DFT results

At the HSE06 level, the La3MoO6 (21-34) surface [R-3] (LaO-terminated, with LaO and O beneath, from the bulk band edges) shows an IP of 3.0 eV. According to HSE06, the CuAlTeSe (110) surface [I2_12_12_1] (CuAlSe2-terminated, with CuAlTe2 beneath, from the bulk band edges) has an EA of 3.9 eV. At the HSE06 level, interstitial Cl (Cl_i) diffusion in monoclinic zirconium(IV) oxide (1+ charge state) (remark: The r2SCAN search in 96 sites also met a path whose top is at only about 1.2 eV; this method missed its lab check) shows an E_m in the (1 0 0) plane of 1.73 eV. At the r2SCAN+rVV10 with HSE06 band edges level, a Sb-on-Te substitution (Sb_Te) in digallium pentatelluride [I4/m] (lattice site 8h, frac. coords 0.19 0.33 0, in the growth limit where the defect forms most readily) (remark: further charges may be stable) shows a defect formation energy ΔH_D,q (q = -1, E_F = E_V) of 1.64 eV. At the HSE06 level, the Mg2HgCdSe4 (001) surface [I-42m] (terminated by Cd (out of HgCd), with 2 Se beneath, from the bulk band edges) shows an EA of 4.3 eV. At the r2SCAN with HSE06 band edges level, Ge on As's site in Ga2Al2As2O9 [Pbam] (in the growth that favours it most) shows a midgap formation energy of 1.33 eV. At the r2SCAN level, the Sc2Mn3Ru (001) surface [C2/m] (terminated by 3 Mn, with Sc beneath) shows a workfunction of 4.6 eV. According to DD-RSH-CAM, a K antisite on the Zn site in As$_{2}$K$_{4}$Zn [R$\bar{3}$m, #166] has a (3+/2+) charge transition level above the VBM of 0.16 eV, a (3+/2+) charge transition level below the CBM of 1.91 eV, a (2+/+) charge transition level above the VBM of 1.02 eV, a (2+/+) charge transition level below the CBM of 1.05 eV, a (+/0) charge transition level above the VBM of 1.74 eV and a donor ionization energy (+/0) of 0.33 eV.